Formula	Space group	System	Theory	Result
AlIn$_{3}$Cu$_{2}$	R3m	-	G0W0 from r²SCAN	G0W0 electron lifetime at 2 eV 15.7 fs; inelastic mean free path (IMFP) of 2 eV electrons from G₀W₀ 20.3 nm; inelastic mean free path (IMFP) of 5 eV electrons from G₀W₀ 3.9 nm; τ$_{h}$ at 2 eV (G₀W₀) 10.8 fs; hole IMFP at 2 eV (G0W0) 9.8 nm
SnCdAg$_{4}$	F$\bar{4}$3m	-	G0W0 from r²SCAN	G0W0 electron lifetime at 2 eV 10.9 fs; inelastic mean free path (IMFP) of 2 eV electrons from G₀W₀ 12.5 nm; inelastic mean free path (IMFP) of 5 eV electrons from G₀W₀ 2.9 nm; τ$_{h}$ at 2 eV (G₀W₀) 10.7 fs; hole IMFP at 2 eV (G0W0) 9.4 nm
SnAg$_{4}$	P2$_{1}$/m	-	G0W0 from r²SCAN	G0W0 electron lifetime at 2 eV 18.0 fs; inelastic mean free path (IMFP) of 2 eV electrons from G₀W₀ 12.0 nm; inelastic mean free path (IMFP) of 5 eV electrons from G₀W₀ 3.2 nm; τ$_{h}$ at 2 eV (G₀W₀) 11.4 fs; hole IMFP at 2 eV (G0W0) 10.0 nm
Y$_{4}$SbTe$_{3}$	P$\bar{3}$m1	start: r²SCAN	G0W0 from r²SCAN	G0W0 electron lifetime at 2 eV 3.9 fs; inelastic mean free path (IMFP) of 2 eV electrons from G₀W₀ 1.5 nm; τ$_{h}$ at 2 eV (G₀W₀) 12.0 fs; hole IMFP at 2 eV (G0W0) 3.9 nm; inelastic mean free path (IMFP) of 5 eV electrons from G₀W₀ 0.5 nm